Simulation summary

When bis(ethylcyclopentadienyl)ruthenium adsorbed on amorphous Si3N4 with 4.3 F and 4.3 NH per nm² (1.16 nm² cell, gas at 10 Pa) is calculated with transition-state theory on rev-vdW-DF2//r2SCAN+rVV10 (remark: not checked against measurements; crowded by its periodic images; one patch of a glass that a learned potential made; the slab has a lower form), the log10 of the fractional coverage of physisorbed or chemisorbed intact molecules in equilibrium with the gas at 250 °C, not counting reactions is -6.9.

When the reaction Hf(NMe2)4 → Hf(NMe2)3* + NMe2* (Hf(NMe2)4 = tetrakis(dimethylamido)hafnium) at a full inhibitor layer of butyltrihydroxysilane (bound by Si(nBu)(OH)3 → SiC4H11O3* + ½ H2; 5.1 per nm²) on bare Ru(0001) (1.57 nm² cell, gas at 10 Pa) is calculated with transition-state theory on optB88-vdW//r2SCAN+rVV10 (remark: not checked against measurements; a surface atom is drawn up, over an unknown barrier; from a constrained structure, not a true saddle; includes a rearrangement of the surface; its electronic state is in doubt; the final products' energy is unknown; the inhibitors move aside, over an unknown barrier; with estimated vibrations), the log10 of the net rate per site in s⁻¹ at 150 °C, ignoring competing reactions is -74.2, the log10 of the net rate per site in s⁻¹ at 250 °C, ignoring competing reactions is -61.3 and the log10 of the net rate per site in s⁻¹ at 350 °C, ignoring competing reactions is -52.5.